DFT results

* Mn2NaAsO6 (R3): r2SCAN+U shifted to the HSE06 gap calculated excess of the optical onset over the energy gap 0.12 eV, direct-transition absorption onset at α = 10 × 10⁴ cm⁻¹ 2.32 eV, direct absorption coefficient at 589 nm 0.00 per μm, limiting efficiency of a 0.5-micrometre-thick solar cell based on the direct absorption spectrum 15.6 %
* CaP3 (C2/m): r2SCAN shifted to the HSE06 gap calculated excess of the optical onset over the energy gap 0.39 eV, direct-transition absorption onset at α = 10 × 10⁴ cm⁻¹ 2.16 eV, direct absorption coefficient at 589 nm 7.9 per μm, limiting efficiency of a 0.5-micrometre-thick solar cell based on the direct absorption spectrum 19.3 %
* CdBaPH (R-3m): r2SCAN shifted to the HSE06 gap calculated excess of the optical onset over the energy gap 0.57 eV, direct-transition absorption onset at α = 10 × 10⁴ cm⁻¹ 2.39 eV, direct absorption coefficient at 589 nm 2.1 per μm, limiting efficiency of a 0.5-micrometre-thick solar cell based on the direct absorption spectrum 14.9 %
* K4ZnBi2 (C2221): r2SCAN+rVV10 shifted to the HSE06 gap calculated excess of the optical onset over the energy gap 0.52 eV, direct-transition absorption onset at α = 10 × 10⁴ cm⁻¹ 1.97 eV, direct absorption coefficient at 589 nm 17 per μm, limiting efficiency of a 0.5-micrometre-thick solar cell based on the direct absorption spectrum 19.3 %